Al2SnSe (I-42d) by mTASK (remark: doubtful) -> hole mass (harmonic mean over directions) 0.644 m_e
ordered Zr0.75Hf0.25N (Pmm2) by hybrid DFT (HSE06) (remark: doubtful: it includes the strain energy of another functional's geometry) -> energy of formation -1.8 eV per atom